the reaction Rh(acac)(cod)* → Rh(cod)* + acac* on Rh(211) precovered with 5.6 Al per nm² (1.78 nm² cell, acac: acetylacetonate, cod: 1,5-cyclooctadiene) was studied in optB88-vdW//rev-vdW-DF2 (remark: the same calculation in rev-vdW-DF2 missed its lab check on clean surfaces' barriers; it may split as it lands; no saddle was found on the path), where its Ea along the proposed path (from the adsorbed reactant) equals 0.01 eV.
the H-transfer step from adsorbed BHF₂ to the Pt(111) surface, BHF₂* → BF₂* + H* was studied in rev-vdW-DF2 (remark: this method missed its lab check; no saddle was found on the path; the top lies below the separated reactants or products), where its Ea along the proposed path (from the adsorbed reactant) equals -0.05 eV and its Ea,app along the proposed path (gas-phase reactant as reference) equals -0.14 eV.
the reaction Al(iPr-amd)(CH3)2* → Al(iPr-amd)(CH3)* + CH3* on Co(0001) (iPr-amd: N,N'-diisopropylacetamidinate) was studied in r2SCAN+rVV10//rev-vdW-DF2 (remark: the same calculation in rev-vdW-DF2 missed its lab check; its magnetic state may differ from rev-vdW-DF2's; no saddle, as the path falls straight to the products), where its Ea along the proposed path (from the adsorbed reactant) equals 0.03 eV and its Ea,app along the proposed path (gas-phase reactant as reference) equals -1.28 eV.
the reaction N2O* → N2* + O* on Ir(111) precovered with 1.9 (EtCp) per nm² (1.61 nm² cell) was studied in optB88-vdW//rev-vdW-DF2 (remark: the same calculation in rev-vdW-DF2 missed its lab check on clean surfaces' barriers; no saddle was found on the path), where its Ea along the proposed path (from the adsorbed reactant) equals 0.00 eV, its maximum of the proposed path's energy profile (separately adsorbed products set to zero) equals 1.99 eV and its Ea,app along the proposed path (gas-phase reactant as reference) equals -0.90 eV.
the SiH₂I₂* → SiH₂I* + I* step on Si-terminated TaSi₂(10-12) at a CH₃O precoverage of 7.9 nm⁻² (periodic surface cell of 1.53 square nanometres) was studied in rev-vdW-DF2 (remark: this method missed its lab check on clean surfaces' barriers; the surface itself rearranges; the layer rearranges into a lower form than its reference; an adsorbed state may be short-lived; it may split as it lands; the layer has a lower arrangement that the search missed; counts from the reactant's rearranged layer; the top may be too high, as its layer is in a higher form than the reactant's; the search may have missed a lower arrangement of the layer; may include a further rebuilding of the surface; the barrier may be far too high, as the top wasn't joined to the reactant; no saddle, as the path falls straight to the products; further bonds break past the saddle), where its Ea along the proposed path (from the adsorbed reactant) equals 1.24 eV.